Calculated properties

| Crystal | Case | Theory | Remark | Result |
|---|---|---|---|---|
| chlorine-terminated Si(001)-2×1 surface, in-plane strain +3.0% (positive = tensile) | reaction SiCl2(g) + Cl* → SiCl3* (insertion in a surface bond) at a surface Si atom, 2.51 nm² surface cell | RPBE//r2SCAN+rVV10 | not checked against measurements | adsorption energy before reaction (negative if bound) 0.15 eV; energy of the product relative to the separated reactants -0.50 eV |
| Si₀.₅Ge₀.₅(100)-(2×1):H (one H per dimer atom) | etch step (*GeH)(*Si)2SiH + HCl(g) → (*GeH)(*Si)SiHCl + *SiH (HCl breaking the Si-Si back bond), 1.22 nm² surface cell, reaction at Si breaking its 2.36 Å bond, initial-state bond distances 1.49 Å (H), 2.35 Å (Si), 2.36 Å (Si) and 2.46 Å (Ge) | rev-vdW-DF2//r2SCAN+rVV10 | not checked against measurements; one random arrangement of the alloy | reactant adsorption energy (negative if bound) -0.18 eV; E(product) − E(separated reactants) -0.31 eV |
| chlorine-covered germanium (110) surface | reaction SiH2(g) + Cl* → SiH2Cl* (insertion in a surface bond) at a surface Ge atom, 1.36 nm² surface cell | RPBE//r2SCAN+rVV10 | not checked against measurements; a structure isn't fully relaxed; includes the strain of a crowded layer | adsorption energy before reaction (negative if bound) -0.07 eV; energy of the product relative to the separated reactants -2.76 eV |
| NH₂/NH-terminated β-Si₃N₄(0001) (6.0 NH₂ nm⁻², 6.0 NH nm⁻²) | reaction N-H* + SiMe2(NMe2)2 → N-SiMe2(NMe2)* + HNMe2 (first ligand exchange), 1.50 nm² surface cell | r2SCAN+rVV10 | not checked against measurements | adsorption energy before reaction (negative if bound) -0.61 eV; E(separated products) − E(separated reactants) -0.38 eV; energy change from the separated reactants to the separated products, at the energetically preferred site found -0.46 eV; ΔE_rxn from the separated reactants to the adsorbed products, prior to desorption -0.73 eV; desorption energy of the gaseous product 0.34 eV |
| hydroxylated α-cristobalite SiO₂(101) (4.9 OH/nm², single silanols) | etch step (*O)SiF3 + CHF3(g) → *OCHF2 + SiF4(g) (CHF3 breaking the last Si-O back bond; once the site has reacted with 2 HF), 1.63 nm² surface cell | RPBE//r2SCAN+rVV10 | not checked against measurements | reactant adsorption energy (negative if bound) 0.05 eV; net energy change from isolated reactants to isolated products -0.11 eV; rxn energy (sep. reactants → sep. products, best site found) -0.18 eV; ΔE (separated reactants → adsorbed products) 0.17 eV; desorption energy of the gas-phase product -0.28 eV |
| otherwise H-terminated Si(001)-(2×1) | reaction B2H6(g) → BH3* + BH3(g) (dissociative adsorption; one BH3 stays on the C atom) at the two atoms of one dimer (bare Si and bare C), 2.36 nm² surface cell | HSE06-D3(BJ)//r2SCAN+rVV10 | not checked against measurements | adsorption energy before reaction (negative if bound) -0.33 eV |
| AlN(101̄0) (clean surface) | etch step CH3F(g) → CH3 (on 1 N) + F (on 1 Al) (CH3F breaking its C-F bond), 0.93 nm² surface cell | RPBE//r2SCAN+rVV10 | not checked against measurements | reactant adsorption energy (negative if bound) -0.34 eV; E(product) − E(separated reactants) -2.95 eV |
| monolayer MoS2, with one top S in 16 missing | etch step NF3(g) → F (on 2 Mo) + NF2 (near the surface, with no covalent bond to it) (NF3 breaking its N-F bond), 1.40 nm² surface cell | r2SCAN+rVV10 | not checked against measurements | reactant adsorption energy (negative if bound) -0.22 eV |
| fluorinated β-Ga₂O₃ (010) surface with an F coverage of 11.6 nm⁻² | ligand transfer F* + HBr → Br* + HF, which hands Br to a top Ga atom (originally bonded to 3 F and 2 O), 1.37 nm² surface cell | rev-vdW-DF2//r2SCAN+rVV10 | not checked against measurements; the surface is metastable, as it has a lower form | adsorption energy before reaction (negative if bound) -0.60 eV; energy of reaction between the separated reactants and the separated products -0.59 eV; ΔE_rxn (separated reactants → adsorbed products, before desorption) -1.43 eV; product desorption energy 0.84 eV |
| amorphous InGaZnO₄ with 6.9 OH/nm² | reaction O-H* + Si(OEt)4 → O-Si(OEt)3* + EtOH (first ligand exchange), 1.16 nm² surface cell | HSE06-D3(BJ)//r2SCAN+rVV10 | not checked against measurements; a more strongly bound state lies off this path; one patch of a glass that a learned potential made | adsorption energy before reaction (negative if bound) -1.33 eV |
| bare α-Al2O3(0001) | reaction HfCl4 → HfCl3* + Cl* (dissociative adsorption), 1.37 nm² cell | ωB97M-V//r2SCAN+rVV10 | not checked against measurements | adsorption energy before reaction (negative if bound) -4.48 eV; energy of the product relative to the separated reactants -4.19 eV; reaction energy at the most stable site found, from separated reactants to product -4.57 eV |
| InN(0001) with H background coverage around the reaction site | reaction In(CH3)3(g) + NH2* → NH(In(CH3)2)* + CH4(g) (exchange with a surface group; the two bonds swap partners) at a surface In atom, three-quarters of the surface atoms H-terminated, an adjacent In among them, A = 1.30 nm² per cell | HSE06-D3(BJ)//r2SCAN+rVV10 | not checked against measurements; the surface rearranged as it relaxed | adsorption energy before reaction (negative if bound) -0.73 eV; E(separated products) − E(separated reactants) -1.27 eV; ΔE_rxn from the separated reactants to the adsorbed products, prior to desorption -1.67 eV; desorption energy of the gaseous product 0.40 eV |
| β-ZrF₄(100) + 1 ZrF₄ unit | ligand transfer F* + Hhfac → hfac* + HF, which hands hfac to the added Zr atom (originally bonded to 6 F), 1.54 nm² surface cell | HSE06-D3(BJ)//r2SCAN+rVV10 | not checked against measurements | adsorption energy before reaction (negative if bound) -1.05 eV; energy of reaction between the separated reactants and the separated products -0.50 eV; ΔE_rxn (separated reactants → adsorbed products, before desorption) -0.05 eV |
| bare Cu(110) | etch step NF3(g) → F (on 2 Cu) + NF2 (on 2 Cu) (NF3 breaking its N-F bond), 1.08 nm² cell | RPBE//r2SCAN+rVV10 | not checked against measurements | adsorption energy before reaction (negative if bound) 0.33 eV; E(product) − E(separated reactants) -1.61 eV |
| α-AlF₃(011̄2) with one extra AlF₃ formula unit | ligand transfer F* + HBr → Br* + HF, which hands Br to the added Al atom (originally bonded to 5 F), 1.92 nm² surface cell | r2SCAN+rVV10 | not checked against measurements | adsorption energy before reaction (negative if bound) -1.01 eV; energy of reaction between the separated reactants and the separated products 0.36 eV; ΔE_rxn (separated reactants → adsorbed products, before desorption) 0.09 eV; product desorption energy 0.26 eV |
| CuCl(110) | ligand transfer Cl* + Hacac → acac* + HCl, which hands acac to a top Cu atom (originally bonded to 3 Cl), 1.60 nm² cell | RPBE//r2SCAN+rVV10 | not checked against measurements; the whole slab distorted, so it may not be the real surface | adsorption energy before reaction (negative if bound) 0.34 eV; ΔE_rxn (separated reactants → adsorbed products, before desorption) 1.63 eV; E_rxn for the most stable form of the surface found, isolated reactants to isolated products 1.52 eV |